DFT results

When P63mc 4H-SiC with 6.25% As occupancy of the Si sublattice (3.0×10²¹ cm⁻³) (ordered neutral k-site dopants, 4 C neighbors, undoped-host lattice (r2SCAN), site sym. 3m, w/o SOC) is calculated with LAK on r2SCAN geometries (remark: not checked against measurements; another form is close in energy, and other methods may prefer it), the shift of the valence band edge on doping (aligned at the host's cores) is -0.086 eV, the spectral weight kept by the valence band edge is 97 %, the share of the valence band edge on As is 0.8 %, the shift of the conduction band edge on doping (aligned at the host's cores) is -0.187 eV, the spectral weight kept by the conduction band edge is 98 % and the share of the conduction band edge on As is 9.5 %.

When H adsorbed on clean Ge(100)-p(2×2) with tilted dimers, 9.4 atoms/nm² (1.28 nm^2 surface supercell) is calculated with r2SCAN+rVV10 (remark: a rebuilt layer, which a real surface needn't reach), the mean Bader charge before the modification (surface Ge bonded to 1 H of the added atoms) is 0.07 e, the mean Bader charge after the modification (surface Ge bonded to 1 H of the added atoms) is 0.32 e, the mean length of the intact back bonds to Ge before the modification (surface Ge bonded to 1 H of the added atoms) is 2.499 Å and the mean length of the intact back bonds to Ge after the modification (surface Ge bonded to 1 H of the added atoms) is 2.469 Å.

When the gas-phase reaction SbEt3 → SbEt2 + Et is calculated with ωB97M-V//PBE0-D3(BJ), the bond dissociation enthalpy at 298 K is 233.8 kJ/mol, the Gibbs energy of reaction at 298 K and 1 bar is 175 kJ/mol, the Gibbs energy of reaction at 500 K and 1 bar is 135 kJ/mol and the Gibbs energy of reaction at 700 K and 1 bar is 94 kJ/mol.

We ran PBE0-D3(BJ) on the gas-phase reaction WO2F2 + SiH4 → WO2HF + SiH3F (remark: not checked against measurements) and found that its reaction enthalpy at 298 K is 10.3 kJ/mol and its reaction entropy at 298 K and 1 bar is 21 J/(mol K).

We ran PBEsol on Sc-doped anatase TiO₂ with 2 Sc substituting for Ti and 1 oxygen vacancy per 12 formula units (lowest-energy configuration in the search, zero-stress geometry, symmetry P1, a ≤ b along the parent anatase axes, single-domain crystal at constant strain, 0 K) (remark: the same calculation in r2SCAN+rVV10 missed its lab check; the cell is polar, so this may be a frozen ferroelectric's response) and found that its mean static permittivity is 35.7, its static permittivity along a is 41.3, its static permittivity along b is 43.2 and its static permittivity along c is 22.7.

We ran transition-state theory on PBE0-D3(BJ) on the gas-phase reaction Ti(NEtMe)4 + NH3 → Ti(NH2)(NEtMe)3 + HNEtMe (remark: not checked against measurements; the barrier from the reactants' complex may be much higher) and found that its log10 of the rate per molecule in s⁻¹ under 100 Pa of the co-reactant (200 °C) is -4.4, its log10 of the rate per molecule in s⁻¹ under 100 Pa of the co-reactant (300 °C) is -3.4 and its log10 of the rate per molecule in s⁻¹ under 100 Pa of the co-reactant (400 °C) is -2.7.

When Cr on Si's site in beta-Si3N4 (P63/m) (charge 0, spin 1, about Cs symmetry, nucleus: N with 2 Si at 1.73 Å and 1 Cr at 1.83 Å, 1.83 Å from the atom with the most spin) is calculated with HSE06, the net p spin on the atom (in its PAW sphere) is -0.008 electrons.

We ran CCSD(T)//ωB97X-D3(BJ) on the gas-phase dissociation ZnEtI → ZnEt + I (remark: not checked against measurements) and found that its bond dissociation energy at 0 K is 3.46 eV.

We ran PBE0-D3(BJ)//ωB97X-D3(BJ) on the gas-phase dissociative electron attachment e⁻ + SiMe2Br → SiMe2⁻ + Br (remark: not checked against measurements) and found that its thermochemical threshold energy at 0 K is 2.76 eV.

When the reaction Ta-N + H2O → Ta-OH + H-N of one molecule with one Ta-N bond in Ta₃N₅ in non-crystalline form (for cleavage of one 2.06 Å bond selected for a low transition-state energy, where the attacked Ta has 6 N neighbors and the departing N has 3 Ta neighbors, with angles of 103° and 119° to the bond at that N) is calculated with r2SCAN+rVV10 (remark: this method missed its lab check on reaction energies; a learned potential made the glass; other bonds change too; the search is unsure in glasses with a metal; the attacked bond doesn't fully break), the free energy of reaction (each gas at 1 bar, 25 °C) is -0.35 eV, the free energy of reaction (each gas at 1 bar, 400 °C) is 0.28 eV and the free energy of reaction (each gas at 1 bar, 900 °C) is 1.07 eV.

We ran r2SCAN on Y on Al's site in InAl7N8 (Cm) (an ordered alloy, on the 2a site with 4 N neighbours at a mean 1.91 Å) and found that its Bader charge of the Y atom (defect charge 0) is 1.98 e.

When the reaction Ru(C2H5)Cp(CO)2* + O* → Ru(CH3CH)Cp(CO)2* + OH* on Ru(0001) precovered with 5.0 O per nm² (1.59 nm² cell) is calculated with rev-vdW-DF2 (remark: this method missed its lab check on clean surfaces' barriers; the clean surface's cell may differ in width), the energy of the transition state less that on the clean surface, both relative to the gas is 0.95 eV.

We ran optB88-vdW//rev-vdW-DF2 on Mo(cyclo[CCHCHCHCH])Cp adsorbed on Mo/N-terminated β-Mo2N(001) (remark: the same calculation in rev-vdW-DF2 missed its lab check) and found that its formation energy (against Mo(s), CH4(g) and H2(g)) is 8.88 eV.

We ran binary-encounter-Bethe (BEB) theory on Hartree-Fock orbitals with an ωB97M-V threshold on gaseous HfCl(NMe2)3 (name: chlorotris(dimethylamido)hafnium) (remark: not checked against measurements; Hartree-Fock's electronic state may differ from DFT's) and found that its total electron-impact ionization cross section at 70 eV is 30.8 Å², its total electron-impact ionization cross section at 100 eV is 30.0 Å², its total electron-impact ionization cross section at 200 eV is 23.8 Å², its total electron-impact ionization cross section at 500 eV is 14.0 Å² and its total electron-impact ionization cross section at 1000 eV is 8.46 Å².

When TiO₂ (structure type: anatase) (orthorhombic Imma film, (100) orientation, biaxial strain of +2%) is calculated with HSE06 on r2SCAN+rVV10 geometries (remark: not checked against measurements), the calculated band gap is 3.73 eV.

We ran scalar-relativistic ωB97M-V on the Ge–As pair (neutral atoms, isolated) (pair energy minus the sum of the isolated-atom energies, lowest state found) (remark: not checked against measurements) and found that its interaction energy (1.2 Å apart) is 43.13 eV, its interaction energy (1.3 Å apart) is 26.86 eV, its interaction energy (1.4 Å apart) is 16.10 eV, its interaction energy (1.5 Å apart) is 8.949 eV, its interaction energy (1.6 Å apart) is 4.227 eV and its interaction energy (1.8 Å apart) is -0.714 eV.